- polar orthorhombic Hf0.25Zr0.75O2 (space group 29) with cation-site Sc at 12.5% and compensating O vacancies on 3.12% of the O sublattice, fully relaxed Zr21Hf7Sc4O62 supercell, one special quasi-random structure: LDA (remark: not checked against measurements) lattice constant a 5.147 Å, lattice constant b 5.015 Å, lattice constant c 5.040 Å
- reaction of BBr2NH2 with NH3 to form BBr(NH2)2 and HBr in the gas phase: transition-state theory with Eckart tunneling on PW6B95-D3(BJ)//ωB97X-D3(BJ) (remark: the same calculation in ωB97M-V missed its lab check on rates) log10 of the rate constant in cm³ molecule⁻¹ s⁻¹ (100 °C, high-pressure limit) -15.8, log10 of the rate constant in cm³ molecule⁻¹ s⁻¹ (200 °C, high-pressure limit) -15.2, log10 of the rate constant in cm³ molecule⁻¹ s⁻¹ (300 °C, high-pressure limit) -14.9, log10 of the rate constant in cm³ molecule⁻¹ s⁻¹ (400 °C, high-pressure limit) -14.6